1. H diffusion along the Σ5 (210)[001] symmetric tilt grain boundary in fcc Rh: GGA-PBEsol (remark: the same calculation in r2SCAN missed its lab check) energy of H in the substitutional position above its ground-state configuration there 1.14 eV, interstitial H energy relative to the most stable H site there 0.00 eV